Computed values

Crystal	Case	Functional	Remark	Result
vacancy–substitutional complex V_Se–Hf_W in a freestanding 2H-WSe₂ sheet	-	rev-vdW-DF2	a lower bound, as the guest's own compounds aren't counted; not checked against measurements	E_form (neutral, W-rich, hcp Hf reservoir) 1.05 eV; E_form (neutral, Se-rich, hcp Hf reservoir) 0.31 eV
CHOH* → CH* + OH* on Ni/Si-terminated NiSi(111)	-	r2SCAN+rVV10//rev-vdW-DF2	not checked against measurements	ΔE_r (each adsorbed species calculated separately) -1.78 eV
gas-phase reaction ZrF4 → ZrF3 + F	-	r2SCAN-D4//PBE0-D3(BJ)	not checked against measurements	bond dissociation enthalpy, ΔH_298 650.7 kJ/mol
the first transition state in the aqueous cleavage of the Si-O bond of SiF3-OB(OH)3⁻ (a cluster model of borosilicate glass) by water	3 further explicit waters, in pure water, associative path; at this point: Si-O forms	ωB97M-V/SMD//B3LYP-D4	-	Wiberg bond index (WBI) for the Si-O bond to the departing group 0.87; IAO charge on the central Si atom 2.06 e; partial charge on the leaving oxygen from intrinsic atomic orbital analysis -0.91 e; Wiberg index of the developing Si···O bond 0.16